crystal  symmetry  theory  MLIP-relaxed volume [Å³/atom]  energy of formation from structural optimisation using only a machine-learning force field [eV per atom]  energy above the convex hull after relaxation with a machine-learned potential alone [meV per atom]
CoFeAsO5  C2/c  a learned potential, which relaxed it where DFT didn't  11.65  -1.550  23